DFT results

the electron-induced heterolytic cleavage NbF2Cl2 → NbFCl2⁺ + F⁻ in the gas phase was studied in ωB97M-V//ωB97X-D3(BJ) (remark: not checked against measurements), where its thermochemical threshold energy at 0 K equals 10.48 eV. An In atom (bonded to 7 O; to 6 O without the defect; 2.84 Å from the defect) at interstitial H (charge -1; as a hydroxyl; nearest metals Ga at 2.4 Å, Zn at 2.5 Å, Zn at 2.6 Å, In at 2.7 Å and In at 2.8 Å) in melt-quenched amorphous InGaZnO4 (quench rate 3 K/ps) was studied in r²SCAN (remark: not checked against measurements; a learned potential made the glass; metals trap two of the electrons, and in HSE06 such forms are almost never as stable as charge +1; includes a lasting rearrangement of the glass; without the cell's charged background, about 0.2 eV higher per unit of positive charge; with the core hole its sign may differ), where its initial-state In 1s binding-energy shift (relative to its element's mean in the defect-free film) equals 0.38 eV and its initial-state In 1s binding-energy shift (relative to the same atom without the defect) equals 0.14 eV. The band of the antisymmetric N-C stretch of CH3 bonded to N (mixed with the rock of CH3 bonded to N; skeletal bend at Si bonded to two C, N and O; one mode per cell) at the reacting site after the step O-H* + SiMe2(NMe2)2 → O-SiMe2(NMe2)* + HNMe2 on hydroxylated monoclinic HfO2(-111) slab carrying 2.3 bridging and 2.3 terminal OH groups per square nanometer (cell area 1.3 nm²) was studied in GGA-PBEsol (remark: such values missed their lab check in r2SCAN+rVV10; the product may have lower forms), where its harmonic wavenumber equals 1018 cm-1. The O–O complex (O_C–O_C) in 4H-carborundum (P63mc) (4H polytype, +2 charge state, C site with 4 Si neighbors at 1.88–1.90 Å) was studied in r²SCAN, where its Bader charge of C (mean over 2 atoms 3.0 Å from the defect's centre) equals -2.72 e, its Bader charge of Si (one atom 3.1 Å from the defect's centre) equals 2.80 e, its Bader charge of C (one atom 3.4 Å from the defect's centre) equals -2.74 e, its Bader charge of C (mean over 2 atoms 3.6 Å from the defect's centre) equals -2.72 e, its Bader charge of C (one atom 3.7 Å from the defect's centre) equals -2.73 e and its Bader charge of Si (one atom 3.9 Å from the defect's centre) equals 2.13 e. W at the (10-12)[1-210] symmetric tilt grain boundary in hcp Ru (one solute atom per 0.69 nm²) was studied in RPBE (remark: the same calculation in r2SCAN missed its lab check), where its segregation energy from a substitutional site in bulk Ru (negative if bound) (most stable site) equals -0.17 eV. the gas-phase dissociative ionization e⁻ + ZnF(acac) → ZnF + acac⁺ (rearranged) + 2 e⁻ (acac: acetylacetonato) was studied in PBE0-D3(BJ)//ωB97X-D3(BJ) (remark: not checked against measurements), where its thermochemical threshold energy at 0 K equals 12.35 eV. Within harmonic transition-state theory on RPBE//rev-vdW-DF2, the reaction Ti(N(CH3)2)* → Ti* + N(CH3)2* on Si/Ti-terminated C54-TiSi2(131) (axes a < b < c) is found to have a log10 of the forward rate constant in s⁻¹ (200 °C) of 0.7, a log10 of the forward rate constant in s⁻¹ (300 °C) of 2.9, a log10 of the forward rate constant in s⁻¹ (400 °C) of 4.3 and a log10 of the backward rate constant in s⁻¹ (300 °C, per site at unit coverages) of 6.6. A surface Zr atom (bonded to 6 O, and to N of the adsorbate; 1.2 Å below the adsorbate-free surface's top heavy atom) beside intact adsorbed SiMe3(NHSiMe3) on hydroxylated m-ZrO2(-111) at a bridging OH coverage of 4.5 nm⁻² (adsorption density 0.75 nm⁻²) was studied in HSE06 ΔSCF on r²SCAN+rVV10 geometries (remark: its lab check passed, but had no case like this; a bond of the surface opens; less sure for a transition metal in a compound), where its core-level Zr 3d5/2 binding-energy shift (relative to the substrate's own line) equals 0.27 eV. gaseous Co(acac) (name: (acetylacetonato)cobalt) was studied in CCSD(T)//ωB97X-D3(BJ) (remark: not checked against measurements; spin-contaminated; not a one-electron transition, so may not be a spectrum's first strong band), where its anion vertical detachment energy equals 0.87 eV. anatase TiO2 with 4 In for Ti and 2 O vacancies in 8 formula units (lowest arrangement found, stress-free, space group C2/m, the ideal anatase cell's axes a ≤ b) was studied in PBEsol on r²SCAN+rVV10 geometries (remark: not checked against measurements; the anatase cell is partly reconstructed), where its mean Born effective charge of Ti along a equals 4.27 e, its mean Born effective charge of Ti along b equals 4.71 e, its mean Born effective charge of Ti along c equals 5.16 e, its mean Born effective charge of In along a equals 3.64 e, its mean Born effective charge of In along b equals 3.70 e and its mean Born effective charge of In along c equals 3.55 e. Within B2GP-PLYP-D3(BJ)//ωB97X-D3(BJ), the process HfI2(g) + e⁻ → HfI(g) + I⁺(g) + 2e⁻ (remark: not checked against measurements; includes a large, rough spin-orbit shift; spin-contaminated) is found to have a thermochemical threshold energy at 0 K of 14.20 eV. Within PBEsol ΔSCF on r²SCAN+rVV10 geometries, a C atom (in C2H6Al; bonded to 3 H and Al; one of 2 alike) of the adsorbed product of the step Si-H* + AlMe3 → Si-AlMe2* + CH4 on 2×1-reconstructed Si(100) slab with both atoms of every dimer singly H-terminated (adsorption density 0.85 nm⁻²) (remark: not checked against measurements; the product may have lower forms) is found to have a core-level C 1s binding-energy shift (relative to C bonded to 3 H and Al in gaseous AlMe3) of -0.97 eV. An In atom (neighbours O at 2.05, 2.09 and 2.14 Å; nearest metal Zn at 3.14 Å; 1.86 Å from the defect) with the most spin in its sphere at an O vacancy holding one H (charge 0; as H on metal; the missing O was bonded to 1 In and 2 Ga; nearest metals In at 1.9 Å, Zn at 2.0 Å, In at 2.4 Å, In at 2.5 Å and Ga at 3.4 Å) in amorphous oxide with a metal composition of In:Ga:Zn = 4:1:1 was studied in r²SCAN (remark: not checked against measurements; a learned potential made the glass; the structure isn't a minimum in HSE06; this method's Ga and In couplings were 30 to 70% too small in two measured radicals; the isotropic part lacks core polarization; this form is never the stable one in HSE06), where its isotropic ¹¹⁵In hyperfine coupling equals 3457 MHz, its principal ¹¹⁵In hyperfine value (smallest in size) equals 3360 MHz, its principal ¹¹⁵In hyperfine value (middle in size) equals 3367 MHz and its principal ¹¹⁵In hyperfine value (largest in size) equals 3644 MHz. Within optB86b-vdW on r²SCAN geometries, Ga substituting for Al in scandium trialuminide (Pm-3m) (rich conditions defined by equilibrium with the elemental solids or by vacancy formation energies falling to zero, other intermetallic or compound phases disregarded) (remark: not checked against measurements) is found to have a solution energy (Al-rich, Ga from bulk Ga) of -0.06 eV and a solution energy (Sc-rich, Ga from bulk Ga) of -0.70 eV. The reaction [C4H10O3Si]H* + MoO2Cl2 → [C4H10O3Si]MoO2Cl* + HCl at a full inhibitor layer of butyltrihydroxysilane (bound by Si(nBu)(OH)3 + OH* → SiC4H11O3* + H2O; 3.6 per nm²) on OH-terminated amorphous Al2O3 (7.2 OH nm⁻²) (in-plane cell area 1.11 nm², pressure of the gas 10 Pa) was studied in transition-state theory on r²SCAN+rVV10 (remark: not checked against measurements; an unconfirmed saddle; one patch of a glass that a learned potential made; the slab has a lower form; with estimated vibrations), where its log10 of the net rate per site in s⁻¹, ignoring competing reactions (250 °C) equals 0.1, its log10 of the net rate per site in s⁻¹, ignoring competing reactions (400 °C) equals 0.0 and its log10 of the net rate per site in s⁻¹, ignoring competing reactions (550 °C) equals 0.0. Within RPBE//rev-vdW-DF2, the dissociation of Al(N(CH3)2)3Cl* into Al(N(CH3)2)2Cl* and N(CH3)2* on Al-terminated Al3Ta(110) (remark: the barrier may be too low, as DFT didn't follow the whole path) is found to have an activation barrier from the adsorbed reactant of 0.29 eV. The reaction [C6H5O]* + MoCl5 → Cl* + [C6H5O]MoCl4* at a full inhibitor layer of phenol (bound by phenol → C6H5O* + ½ H2; 2.6 per nm²) on clean Mo(110) surface (in-plane cell area 1.54 nm², pressure of the gas 10 Pa) was studied in transition-state theory on r²SCAN+rVV10 (remark: not checked against measurements; each molecule is taken to wait as the bound ion; the adsorbed precursor is ionized, so this holds only at about one per cell; the product can fall back, so it assumes a further step that takes 1 s; with estimated vibrations), where its log10 of the net rate per site in s⁻¹, ignoring competing reactions (250 °C) equals -7.9, its log10 of the net rate per site in s⁻¹, ignoring competing reactions (400 °C) equals -7.8 and its log10 of the net rate per site in s⁻¹, ignoring competing reactions (550 °C) equals -8.9. Within ωB97M-V//ωB97X-D3(BJ), gas-phase negative ion formation via e⁻ + CuHF → CuF + H⁻ (remark: not checked against measurements) is found to have a thermochemical threshold energy at 0 K of 1.13 eV. Au migration by the vacancy mechanism in Ti5Si3 (P63/mcm) (on Ti's site, paired with a vacancy of Ti) was studied in RPBE on r²SCAN geometries (remark: not checked against measurements), where its solute-vacancy binding energy (positive if they attract) equals 0.24 eV. Within r²SCAN, a Si dangling bond (backed by two Si and one O) with added H near the interface of La-doped HfO2/SiO2 on Si(001) (0.4 Å into the Si from interface 4, the lower (001) face of Si against SiO2) (remark: one site in one model; a lower structure may be missing; the same calculation in HSE06 missed its lab check) is found to have a binding energy (positive if bound) relative to a free H atom (charge 0 before and after) of 3.66 eV, a binding energy (positive if bound) relative to a free H atom (Fermi level at the VBM of Si) of 3.66 eV, a binding energy (positive if bound) relative to a free H atom (Fermi level at mid-gap of Si) of 3.66 eV and a binding energy (positive if bound) relative to a free H atom (Fermi level at the CBM of Si) of 3.66 eV. scission of SiH2F* into SiH2* and F* on the (011) face of PtSi terminated by Si (axes b < a < c) was studied in rev-vdW-DF2, where its F-Si distance in the transition state (breaking bond) equals 2.20 Å, its magnitude of the transition state's imaginary frequency (rigid slab) equals 112 cm-1, its net Bader charge on the adsorbate in the transition state equals -0.15 e and its zero-point correction to the forward barrier equals -0.03 eV. Sn substituting for Li in ferroelectric LN (R3c) was studied in HSE (remark: the host's gap is unsure), where its transition level above valence band (+3/+1) equals 4.18 eV and its transition level below conduction band (+3/+1) equals 1.05 eV. Within rev-vdW-DF2, an ordered monolayer of the phosphonic acid C18H39O3P (R-PO(OH)2 → RPO3H* + ½ H2, R = octadecyl) on bare Cu(100) (3.94 molecules per nm², 1 per cell) is found to have a number of gauche bonds in the tails of 0 per cell, a mean number of bonds to the surface of 3 per molecule and a mean bond length from the molecule's O to the surface's Cu of 2.12 Å. Within rev-vdW-DF2//r²SCAN+rVV10, the reaction iPrOH → OiPr* + H* (by O-H scission; iPrOH = isopropanol) on clean W(110) surface (1.13 nm² supercell) (remark: not checked against measurements) is found to have a reaction energy (from the separated reactants to the adsorbed products, with the surface annealed) of -2.54 eV. Within ωB97X-D3(BJ), gaseous GeMeI3 (name: triiodo(methyl)germane) is found to have a Hirshfeld charge on the Ge atom of 0.27 e, a Hirshfeld charge on the methyl ligand of -0.03 e and a Hirshfeld charge on each I atom of -0.08 e. Within r²SCAN+rVV10, w-Ga0.933Sc0.067N with a 180° domain wall on (11-20) (armchair IDB, one randomly generated alloy supercell, N = 240 sites) is found to have a lattice constant a (of a single domain) of 3.199 Å and a lattice constant c (of a single domain) of 5.189 Å. Within optB88-vdW//rev-vdW-DF2, CH3NH2* → CH3NH* + H* on the Si-terminated NbSi2(10-12) surface (remark: the same calculation in rev-vdW-DF2 missed its lab check; the surface itself rearranges) is found to have an activation barrier from the adsorbed reactant of 1.02 eV. Within DLPNO-CCSD(T)/CBS//B3LYP-D4 plus ωB97M-V/SMD solvation, Ge–Si oxidation by HO2⁻(aq) in SiGe modeled as the GeH3-SiH3 cluster (extra explicit H2O: 3, etchant: 1 mol/L, reaction type: multistep oxidation) (remark: this method missed its lab check) is found to have a Gibbs energy of the reactant complex relative to the separated reactants (25 °C) of 32.8 kJ/mol, a Gibbs energy of the first transition state relative to the separated reactants (Si-O forms, 25 °C) of 35.3 kJ/mol, a Gibbs energy of the intermediate relative to the separated reactants (with the bond whole, 25 °C) of 18.0 kJ/mol, a Gibbs energy of the second transition state relative to the separated reactants (Ge-O forms, Ge-Si breaks, O-O breaks and H transfer, 25 °C) of 37.8 kJ/mol and a Gibbs energy of the product complex relative to the separated reactants (25 °C) of -430.0 kJ/mol. Within DFT-LDA, Ga0.75Sc0.25N in the flat-layer P6_3/mmc-type hexagonal structure (planarity imposed), 4.17% of cation sites occupied by Lu (fully relaxed Ga34Sc12Lu2N48 supercell, one special quasi-random structure) (remark: not checked against measurements) is found to have an energy relative to the wurtzite phase of 222.2 meV per formula unit. Within rev-vdW-DF2, the reaction Ti(CH3CH(CH3)O)(NH2)* → Ti(CH3CH(CH3)O)* + NH2* on N/Ti-terminated TiN(100) (remark: this method puts whole depositions too far uphill) is found to have a reaction energy (each species adsorbed separately) of 2.01 eV. Within rev-vdW-DF2, cyclo[CH2CH2CH2CH2CH2CH2CH2CH2]_ads → cyclo[CH2CH2CH2CH2CH2CH2CH2CH]_ads + H_ads at the iridium (211) surface (remark: this method missed its lab check) is found to have an activation barrier from the adsorbed reactant of 0.31 eV and an energy of the transition state relative to the gas-phase reactant of -0.67 eV. A Ga atom (neighbours O at 1.83, 1.84, 1.87 and 1.90 Å; H at 1.92 Å; nearest metal Ga at 3.06 Å; 1.92 Å from the defect) at interstitial H (charge 0; as H on metal; nearest metals Ga at 1.9 Å, Ga at 2.5 Å, In at 2.7 Å, Ga at 2.7 Å and In at 2.7 Å) in amorphous ternary oxide containing indium and gallium in a mole ratio of 1 to 1 was studied in r²SCAN (remark: a learned potential made the glass; this form is never the stable one in HSE06), where its net s spin on the atom (in its PAW sphere) equals -0.010 electrons, its net p spin on the atom (in its PAW sphere) equals -0.005 electrons and its net d spin on the atom (in its PAW sphere) equals 0.018 electrons.